{"formula": "Ge–Sn bond cleavage in Ge(OH)3-SnH3 (a cluster model of GeSn) by HF2⁻ in aqueous solution", "case": "3 additional explicit H₂O, etchant at 1 mol L⁻¹, associative reaction path", "xc": "LC-ωPBE-D3(BJ)/SMD//B3LYP-D4", "remark": "this method missed its lab check; the change with temperature is unreliable", "decadic logarithm of the Eyring–Polanyi rate per bond in s⁻¹ at 80 °C with etchant at 1 mol dm⁻³": -8.2}
{"formula": "gaseous HfF3Cl", "case": "name: chlorotrifluorohafnium", "xc": "ωB97M-V//ωB97X-D3(BJ)", "contribution of hafnium 5d atomic orbitals to the molecular orbital holding the excess electron in the relaxed anion [%]": 52, "contribution of hafnium 6s atomic orbitals to the molecular orbital holding the excess electron in the relaxed anion [%]": 37, "added-electron orbital character not attributable to occupied free-atom shells (geometry-optimized anion) [%]": 6, "RMS orbital radius of the additional electron in the relaxed negative ion [Å]": 1.8}
{"formula": "a-In–Ga–Zn–O with cation ratio In:Ga:Zn = 1:4:1", "case": "O atom (bonded to 2 In and 2 Ga; 2.92 Å from the defect) at interstitial H (charge -1; as a hydroxyl; nearest metals Ga at 2.6 Å, In at 2.7 Å, In at 2.8 Å, In at 2.9 Å and Zn at 2.9 Å)", "xc": "r2SCAN", "remark": "such values missed their lab check; a learned potential made the glass; metals trap two of the electrons, and in HSE06 such forms are almost never as stable as charge +1; includes a lasting rearrangement of the glass", "¹⁷O quadrupole coupling C_Q (eQV_zz/h) [MHz]": -3.34, "quadrupole asymmetry parameter η": 0.45}
{"formula": "(111) surface of silicon with one H atop every top-layer Si atom", "case": "etch step (*Si)3SiH + H2O(g) → (*Si)2SiH(OH) + *SiH (H2O breaking the Si-Si back bond), 1.15 nm² surface cell", "xc": "ωB97M-V//r²SCAN+rVV10", "remark": "r2SCAN+rVV10 missed its lab check on barriers", "activation barrier relative to the adsorbed state [eV]": 1.92, "transition-state energy vs. reactants at infinite separation [eV]": 1.81, "reverse reaction barrier [eV]": 1.76, "E_a,overall (largest rise from any state to a later one) [eV]": 1.92}
{"formula": "gas-phase reaction [MgI2]2 → 2 MgI2", "xc": "a collision-limit estimate on PBE0-D3(BJ)", "remark": "not checked against measurements", "log10 of an upper bound on the high-pressure rate constant in s⁻¹ at 200 °C": 0.8, "log10 of an upper bound on the high-pressure rate constant in s⁻¹ at 300 °C": 3.6, "log10 of an upper bound on the high-pressure rate constant in s⁻¹ at 400 °C": 5.6}
{"formula": "reaction Mo(OH)* → Mo* + OH* on Mo/Si-terminated tetragonal MoSi2(110)", "xc": "rev-vdW-DF2", "Mo-O bond length in the transition state (breaking bond) [Å]": 2.27, "transition-state imaginary-mode wavenumber with immobile slab atoms, sign dropped [cm^-1]": 104, "q_Bader(ads) at the TS [e]": -0.70, "ΔZPE‡ (forward) [eV]": 0.01}
{"formula": "amorphous-phase InGaZnO4", "case": "O atom (bonded to 1 In, 1 Ga and 1 Zn; 3.94 Å from the defect) at interstitial H (charge -1; as a hydroxyl; nearest metals Zn at 2.6 Å, Zn at 2.7 Å, In at 2.7 Å, In at 2.9 Å and Zn at 3.4 Å)", "xc": "r2SCAN", "remark": "such values missed their lab check; a learned potential made the glass; it may ionize in a larger cell; metals trap two of the electrons, and in HSE06 such forms are almost never as stable as charge +1", "¹⁷O quadrupole coupling C_Q (eQV_zz/h) [MHz]": 5.66, "quadrupole asymmetry parameter η": 0.47}
{"formula": "ZrCl4 on rutile-phase SnO2(110) bearing 4.7 singly coordinated OH and 4.7 bridging OH per nm²", "case": "intact molecule, surface coverage 0.78 nm^-2", "xc": "r²SCAN+rVV10", "shortest bond length between an Zr atom of the adsorbate and an O atom of the surface [Å]": 2.22, "min. d(H···Cl), H-bond with surface O-H as the donor [Å]": 2.04, "largest-magnitude change in Zr-Cl bond length on adsorption (signed) [Å]": 0.209}